DFT results

| formula | space group | functional | V/N [Å³ per atom] |
|---|---|---|---|
| Pd2Al | C2/m | PET-OMat-S (machine-learned potential) | 15 |